Computed values

Calculations on the gas-phase abstraction NbH3Cp2 + NH2 → NbH2Cp2 + NH3 with ωB97X-D3(BJ) yield a first reactant's reacting Nb–H bond length of 1.74 Å, a Mayer's bond order for the reacting niobium-hydrogen bond in the first-listed reactant of 0.85 and an atomic charge of Nb in the first reactant from Hirshfeld population analysis of 0.41 e.